SrGeSe<sub>2</sub> (Pmc2<sub>1</sub>) | r²SCAN+SOC | valence spin splitting 45 meV | conduction spin splitting 21 meV | conduction spin splitting coefficient α 0.24 eV Å
TiPd<sub>3</sub>In (C2/m) | DFT (r2SCAN) | states at the Fermi level per eV per atom of its element (Ti 3d) 0.86 | states at the Fermi level per eV per atom of its element (Pd 4d) 0.15 | states at the Fermi level per eV per atom of its element (In 5s) 0.052 | states at the Fermi level per eV per atom of its element (In 5p) 0.28